DFT results

r2SCAN+rVV10 run on Ti4Al5 (space group I4/mmm), neutral He interstitial, 27-atom cell finished: DOS near EF (about ±0.4 eV) = 0.636 states/eV per atom
DFT-HSE06 run on Ti5MnIr6 (space group Immm) finished: DOS near EF (about ±0.4 eV) = 0.330 states/eV per atom, spin polarization around the Fermi energy = 5.43 %, largest local magnetic moment (spin contribution) = 4.099 Bohr magnetons
WC run on tetragonal BaPd2P4 (space group I4/mmm) finished: DOS near EF (about ±0.4 eV) = 0.266 states/eV per atom
DFT-PBEsol run on monoclinic FeAs4 (space group C2/m), Se substitutional on As (Se_As) (next to 3 As and 1 Fe), 1-in-24 replacement finished: DOS near EF (about ±0.4 eV) = 0.287 states/eV per atom
HSEsol run on L12 NbRu3 (space group Pm-3m) finished: DOS near EF (about ±0.4 eV) = 0.823 states/eV per atom
BLYP run on hexagonal Ti2AlN (space group P63/mmc), Cl substitutional on N (Cl_N), 1-in-8 replacement finished: DOS near EF (about ±0.4 eV) = 0.482 states/eV per atom
DFT-PBEsol run on cubic perovskite BaNbO3 (space group Pm-3m), Ta substitutional on Nb (Ta_Nb), 1-in-8 replacement (remark: doubtful: the k-mesh, or the interpolation on it, may be too coarse) finished: DOS near EF (about ±0.4 eV) = 0.275 states/eV per atom
DFT-PBEsol run on Ta5W (space group Cmmm), neutral W vacancy, 24-atom cell finished: DOS near EF (about ±0.4 eV) = 1.145 states/eV per atom
DFT-HSE06 run on A15 V3Sn, Ge substitutional on Sn (Ge_Sn), 1-in-8 replacement finished: DOS near EF (about ±0.4 eV) = 0.847 states/eV per atom
MS1 run on Ti3Co2Pd2As4 (space group Pm) finished: DOS near EF (about ±0.4 eV) = 0.604 states/eV per atom
DFT-PBEsol run on rhombohedral Mg2Sc2Ag3 (space group R-3m), Hf substitutional on Sc (Hf_Sc), 1-in-8 replacement finished: DOS near EF (about ±0.4 eV) = 0.624 states/eV per atom
vdW-DF run on CoAu2CuSn4 (space group P2/m), Pt substituting for Cu, 1 in 4 finished: DOS near EF (about ±0.4 eV) = 0.504 states/eV per atom
DFT-PBEsol run on hexagonal Zr12Ir2Te3Se (space group P-6) finished: DOS near EF (about ±0.4 eV) = 0.697 states/eV per atom, ΔH_mix relative to Zr6IrTe2 (P-62m) and Zr6IrSe2 (P-62m) = 5.165 meV/atom
MS-PBEl run on hexagonal CaRh3Sn2 (space group P6mm) finished: DOS near EF (about ±0.4 eV) = 0.491 states/eV per atom
DFT-r2SCAN run on cubic BaSrMg4 (space group F-43m), neutral vacant Ba site (Va_Ba), 24-site supercell finished: DOS near EF (about ±0.4 eV) = 0.790 states/eV per atom
DFT-HSE06 run on orthorhombic Pd8Zn2As (space group Immm), neutral vacant Pd site (Va_Pd) (next to 8 Pd and 4 Zn), 33-site supercell finished: DOS near EF (about ±0.4 eV) = 0.265 states/eV per atom
DFT-r2SCAN run on tetragonal TaNi2Al3 (space group P4/mmm), neutral vacant Ni site (Va_Ni), 24-site supercell finished: DOS near EF (about ±0.4 eV) = 0.346 states/eV per atom
DFT-HSE06 run on Rb2PdPtO4 (space group Pm), neutral Pt vacancy, 32-atom cell (remark: doubtful: the average over energy may be far from the value at the Fermi level itself, and can even change the other way) finished: DOS near EF (about ±0.4 eV) = 0.300 states/eV per atom
DFT-PBEsol run on Ti4TaNb3C8 (space group C2/m), neutral Ti vacancy (site 1 of 2), 48-atom cell finished: DOS near EF (about ±0.4 eV) = 0.280 states/eV per atom
DFT-PBEsol run on cubic Fe13Ge3 (space group Pm-3m), Be substitutional on Fe (Be_Fe) (site 1 of 4), 1-in-26 replacement finished: DOS near EF (about ±0.4 eV) = 1.002 states/eV per atom, spin polarization around the Fermi energy = -14.78 %, largest local magnetic moment (spin contribution) = 2.494 Bohr magnetons
DFT (LDA) run on CaZr2Zn6 (space group P6/mmm) finished: DOS near EF (about ±0.4 eV) = 0.668 states/eV per atom
DFT-HSE06 run on Ba2Zr6O13 (space group C2/m), neutral Ba-on-Zr antisite (site 2 of 3), 42-atom cell finished: DOS near EF (about ±0.4 eV) = 0.031 states/eV per atom
r2SCAN+SOC run on Ba2DySbS6 (space group Fm-3m) finished: DOS near EF (about ±0.4 eV) = 0.361 states/eV per atom, largest local magnetic moment (spin contribution) = 4.694 Bohr magnetons, maximum absolute m_orb over all atomic sites = 1.040 Bohr magnetons
DFT-PBEsol run on trigonal TiTaNb2Co8 (space group P3m1), Pt substitutional on Co (Pt_Co) (site 4 of 4), 1-in-24 replacement finished: DOS near EF (about ±0.4 eV) = 1.411 states/eV per atom, spin polarization around the Fermi energy = -6.87 %, total magnetic moment per cell = 8.767 Bohr magnetons, largest local magnetic moment (spin contribution) = 0.608 Bohr magnetons